triclinic Bi6 O18 Te1 Ti3 (P1, triclinic), oxygen vacancy defect, Wyck. 1a, frac. coords. 0.39 0.04 0.91 / DD-RSH-CAM (remark: further charges may be stable) / trap level E$_t$ − E$_v$ (0/+2): 3.58 eV / trap depth E$_c$ − E$_t$ (0/+2): 0.82 eV
a-Si$_{42.86}$N$_{57.14}$, ruthenium dopant on a silicon site, average over sites / hybrid DFT (HSE06) (remark: this method failed its lab check in oxides; a learned potential made the glass; the carrier often lies away from the defect) / trap level E$_t$ − E$_v$ (+1/+2): 0.19 eV / trap depth E$_c$ − E$_t$ (+1/+2): 4.02 eV
monoclinic B6 F2 O11 Sr3 (P2$_1$, monoclinic), native oxygen interstitial / r2SCAN with HSE06 band edges / trap level E$_t$ − E$_v$ (+1/+2): 0.13 eV
molybdenite (molybdenum(IV) sulfide) (P6$_3$/mmc, hexagonal), bismuth dopant on a molybdenum site / r2SCAN+rVV10 with HSE06 band edges / trap level E$_t$ − E$_v$ (-2/-1): 1.24 eV / trap depth E$_c$ − E$_t$ (-2/-1): 0.23 eV
wadsleyite (dimagnesium silicate), nitrogen dopant on an oxygen site, Wyck. 8h, x/a = 0, y/b = 0.01, z/c = 0.26 / r2SCAN with HSE06 band edges / trap level E$_t$ − E$_v$ (0/+1): 1.39 eV / trap depth E$_c$ − E$_t$ (0/+1): 5.24 eV
monoclinic Ga1 La2 N3 (C2/c, monoclinic), antisite nitrogen on the gallium sublattice / hybrid DFT (HSE06) / trap level E$_t$ − E$_v$ (-3/-2): 1.55 eV / trap depth E$_c$ − E$_t$ (-3/-2): 1.08 eV
a-Al$_{42.86}$N$_{14.29}$O$_{42.86}$, interstitial copper atom, average over sites / DFT (r2SCAN) (remark: the same calculation in HSE06 failed its lab check in oxides; a learned potential made the glass) / trap level E$_t$ − E$_v$ (+1/+2): 0.24 eV / trap level E$_t$ − E$_v$ (0/+1): 3.15 eV / trap level E$_t$ − E$_v$ (-1/0): 2.82 eV / trap level E$_t$ − E$_v$ (-1/+1): 2.98 eV
orthorhombic ordered GeSe$_{0.5}$S$_{0.5}$ (Pmc2$_1$, orthorhombic), fluorine dopant on a selenium site / DD-RSH-CAM / trap level E$_t$ − E$_v$ (-1/+1): 1.07 eV / trap depth E$_c$ − E$_t$ (-1/+1): 0.44 eV
monoclinic Al1 Cd1 Cu1 Te3 (Cm, monoclinic), fluorine dopant on a tellurium site, Wyck. 2a, frac. coords. 0.83 0 0.61 / hybrid DFT (HSE06) / trap level E$_t$ − E$_v$ (-1/+1): 0.76 eV / trap depth E$_c$ − E$_t$ (-1/+1): 0.75 eV
hexagonal antiperovskite Ba$_3$SbN, sulfur dopant on a nitrogen site / r2SCAN+rVV10 with HSE06 band edges (remark: further charges may be stable) / trap level E$_t$ − E$_v$ (0/+1): 1.43 eV
rhombohedral ordered In$_{0.5}$Al$_{0.5}$Sb (R3m, rhombohedral), antimony vacancy defect, Wyck. 3a, frac. coords. 0 0 0.62 / DD-RSH-CAM (remark: further charges may be stable) / trap level E$_t$ − E$_v$ (-3/-2): 1.09 eV / trap depth E$_c$ − E$_t$ (-3/-2): 0.14 eV
tetragonal As4 Be1 Mg1 Sn2 (I$\bar{4}$, tetragonal), lithium dopant on a beryllium site / hybrid DFT (HSE06) / trap level E$_t$ − E$_v$ (-1/0): 0.04 eV / trap depth E$_c$ − E$_t$ (-1/0): 1.23 eV
zinc-blende GeSi (F-43m), interstitial Si / hybrid DFT (HSE06) (remark: further charges may be stable) / trap level E$_t$ − E$_v$ (0/+2): 0.44 eV / trap depth E$_c$ − E$_t$ (0/+2): 0.66 eV
monoclinic La3 N1 O1 S2 (C2/m, monoclinic), carbon dopant on an oxygen site / r2SCAN with HSE06 band edges / trap level E$_t$ − E$_v$ (-2/+1): 2.31 eV / trap depth E$_c$ − E$_t$ (-2/+1): 0.62 eV
rhombohedral lanthanum aluminum oxide, defect pair of an aluminum vacancy defect and an interstitial hydrogen atom / hybrid DFT (HSE06) (remark: a level of v_Al–H_i may be missing; at or just beyond a band edge in HSE06) / trap level E$_t$ − E$_v$ (-4/-2): 5.48 eV / trap depth E$_c$ − E$_t$ (-4/-2): -0.01 eV
orthorhombic potassium germanyl phosphate (KGeO(PO$_4$)) (Pna2$_1$, orthorhombic), antimony dopant on a germanium site, Wyck. 4a, frac. coords. 0.13 0.5 0.56 / DD-RSH-CAM / trap level E$_t$ − E$_v$ (-1/+1): 5.85 eV / trap depth E$_c$ − E$_t$ (-1/+1): 2.40 eV
tetragonal rubidium niobate (RbNbO$_3$) (P4mm, tetragonal), barium dopant on a rubidium site / r2SCAN with HSE06 band edges (remark: further charges may be stable) / trap level E$_t$ − E$_v$ (0/+1): 3.05 eV
triclinic K$_2$Zn(H$_2$P$_2$O$_7$)$_2$·2H$_2$O (P$\bar{1}$, triclinic), native hydrogen interstitial / hybrid DFT (HSE06) / trap level E$_t$ − E$_v$ (-1/+1): 4.25 eV / trap depth E$_c$ − E$_t$ (-1/+1): 2.88 eV
orthorhombic Al1 Au1 Se2 (Ibam, orthorhombic), native aluminum interstitial / hybrid DFT (HSE06) / trap level E$_t$ − E$_v$ (-2/-1): 1.99 eV / trap depth E$_c$ − E$_t$ (-2/-1): 0.04 eV
orthorhombic praseodymium indate (PrInO$_3$) (Pnma, orthorhombic), praseodymium vacancy defect / r2SCAN with HSE06 band edges (remark: 4f levels left out) / trap level E$_t$ − E$_v$ (-2/+1): 1.19 eV / trap depth E$_c$ − E$_t$ (-2/+1): 3.02 eV / trap level E$_t$ − E$_v$ (-3/-2): 1.61 eV / trap depth E$_c$ − E$_t$ (-3/-2): 2.59 eV
zinc-blende magnesium monosulfide, phosphorus dopant on a sulfur site / r2SCAN with HSE06 band edges / trap level E$_t$ − E$_v$ (+1/+3): 0.68 eV / trap depth E$_c$ − E$_t$ (+1/+3): 3.84 eV
bixbyite indium sesquioxide, hydrogen dopant on an oxygen site / r2SCAN with HSE06 band edges (remark: further charges may be stable) / trap level E$_t$ − E$_v$ (0/+1): 2.57 eV
orthorhombic Ba1 Cu1 Sc1 Se1 Te2 (Cmcm, orthorhombic), chromium dopant on a scandium site / hybrid DFT (HSE06) / trap level E$_t$ − E$_v$ (-1/0): 0.45 eV / trap depth E$_c$ − E$_t$ (-1/0): 0.56 eV
monoclinic Cu1 Nb13 O33 (C2/m, monoclinic), chlorine dopant on an oxygen site, Wyck. 4i, x/a = 0.2, y/b = 0, z/c = 0.53 / r2SCAN with HSE06 band edges (remark: further charges may be stable; By its imaginary polar vibration the perfect crystal would distort at 0 K, and these numbers are for the undistorted form) / trap level E$_t$ − E$_v$ (0/+1): 1.97 eV
Y3AlO6 (Cmc21), interstitial Al / hybrid DFT (HSE06) / trap level E$_t$ − E$_v$ (+1/+3): 4.06 eV / trap depth E$_c$ − E$_t$ (+1/+3): 2.02 eV / trap level E$_t$ − E$_v$ (0/+1): 5.35 eV / trap depth E$_c$ − E$_t$ (0/+1): 0.73 eV / trap level E$_t$ − E$_v$ (-1/0): 5.43 eV / trap depth E$_c$ − E$_t$ (-1/0): 0.65 eV
stannite CuZn$_2$InSe$_4$, tin dopant on an indium site / hybrid DFT (HSE06) / trap level E$_t$ − E$_v$ (0/+1): 1.31 eV / trap depth E$_c$ − E$_t$ (0/+1): 0.13 eV
alpha-magnesium pyrovanadate, vanadium vacancy defect, at (0.36, 0.74, 0.03) on a 4e lattice site / r2SCAN with HSE06 band edges (remark: further charges may be stable) / trap level E$_t$ − E$_v$ (+2/+3): 0.80 eV / trap depth E$_c$ − E$_t$ (+2/+3): 3.98 eV
MgIn2SnAs4 (I-42m), V on Sn's site / hybrid DFT (HSE06) / trap level E$_t$ − E$_v$ (-1/0): 0.26 eV / trap depth E$_c$ − E$_t$ (-1/0): 0.65 eV
WMoSe4 (Cmm2), F on Se's site, site 4e at 0 0.12 0.33 / hybrid DFT (HSE06) / trap level E$_t$ − E$_v$ (-1/0): 1.26 eV / trap depth E$_c$ − E$_t$ (-1/0): 0.24 eV
wurtzite indium monoarsenide (P6$_3$mc, hexagonal), arsenic vacancy defect / hybrid DFT (HSE06) / trap level E$_t$ − E$_v$ (0/+1): 0.47 eV / trap depth E$_c$ − E$_t$ (0/+1): 0.00 eV
MgCd3S4 (P-43m), interstitial Cd / r2SCAN+rVV10 with HSE06 band edges (remark: further charges may be stable) / trap level E$_t$ − E$_v$ (+1/+2): 2.53 eV / trap depth E$_c$ − E$_t$ (+1/+2): 0.17 eV / trap level E$_t$ − E$_v$ (0/+1): 2.64 eV / trap depth E$_c$ − E$_t$ (0/+1): 0.06 eV
coesite (silicon(IV) oxide), carbon dopant on an oxygen site, 8f (0.23, 0.35, 0.67) / r2SCAN with HSE06 band edges (remark: further charges may be stable) / trap level E$_t$ − E$_v$ (+1/+2): 0.73 eV